Calculated properties

HSE06+D3(BJ) run on Pt1 S2 (space group R-3m), (0001)-plane biaxial strain: -3.6% finished: computed smallest direct gap = 1.971 eV
PBEsol run on Ir1 Mo2 Rh1 (space group Pmmm) finished: volume = 14.4 Å³ per atom
PBEsol run on Ruddlesden-Popper Ba2SnO4 (space group I4/mmm), ε_[001] = -0.5%, uniaxial finished: energy relative to the unstrained cell = 0.228 meV/atom, uniaxial stress, positive in tension = -0.822 GPa
LDA run on Fe2 Gd1 (space group Fd-3m) (remark: not the ground state) finished: density of states within about 0.2 eV of the Fermi level = 1.162 states/eV per atom, spin polarisation near the Fermi level = -19.87 %, largest spin moment on one atom = 6.769 μB
LDA run on Ag1 Rb1 Se2 Zn1 (space group Cmme) (remark: doubtful: it includes the strain energy of another functional's geometry) finished: formation energy = -0.62 eV per atom
SevenNet-0 (machine-learned potential) run on C1 Mn3 Pt1 (space group P-4m2) (remark: doubtful) finished: shear modulus (Hill average) = 51.92 GPa, Young's modulus (Hill average) = 127.9 GPa, highest zone-centre vibration of the computed cell = 550.2 cm⁻¹, Poisson's ratio (Hill average) = 0.231, longitudinal speed of sound in a polycrystal = 3.846 km/s, transverse speed of sound in a polycrystal = 2.274 km/s
PBEsol run on Be2 Hg1 S2 Se1 (space group R3m) finished: elastic constant C13 = 44.23 GPa, elastic constant C33 = 188.6 GPa, elastic constant C44 = 28.44 GPa, Poisson's ratio (Hill average) = 0.295, longitudinal speed of sound in a polycrystal = 4.638 km/s, transverse speed of sound in a polycrystal = 2.500 km/s
LDA run on Cl4 Cs1 Tl1 Zn1 (space group I4mm) finished: elastic constant C13 = 15.75 GPa, elastic constant C33 = 50.67 GPa, elastic constant C44 = 0.80 GPa, Poisson's ratio (Hill average) = 0.390
PBEsol run on Cs1 F6 Li1 Sn1 (space group P312) finished: bulk modulus = 24 GPa
DSH run on Cd1 Mg2 O3 (space group P3m1) finished: computed band gap = 3.86 eV
TPSS run on hcp Ag (space group P63/mmc), +1.5% shear strain between [11-20] and [0001] finished: density of states within about 0.2 eV of the Fermi level = 0.281 states/eV per atom, mean Fermi velocity = 13.47 10⁵ m/s
r²SCAN run on PbAs2Te4 (space group R-3m) finished: electron effective mass = 0.12 electron masses
rVV10 run on Fe6Co4MnNi (space group C2/m) finished: density of states within about 0.4 eV of the Fermi level = 1.042 states/eV per atom, spin polarisation near the Fermi level = -29.01 %, largest spin moment on one atom = 2.618 μB
PET-MAD-S 1.6 (machine-learned potential) run on ordered MoSb0.5P0.5 (space group Pmn21) finished: formation energy = -0.22 eV per atom
r²SCAN run on Ga1 Pd1 Rh1 Zn1 (space group Cmm2) finished: volume = 13.8 Å³ per atom
HSE06 run on antiperovskite Mg3NAs (space group Pm-3m), at 5 GPa finished: lattice constant a = 4.131 Å, density = 3.812 g/cm³, mean distance to the nearest neighbour = 2.237 Å, shortest distance from As to its first shell of neighbours = 2.921 Å, longest distance from As to its first shell of neighbours = 2.921 Å, change in volume = -4.701 %